Crystal  Symmetry  Case  Method  Film n at 225 nm  Film k at 225 nm
Ga2MgN2  R-3m  gap: HSE06, wavelength: 225, period: 100, width: 30, height: 150  r2SCAN with the gap of HSE06, with independent particles  3.07  1.03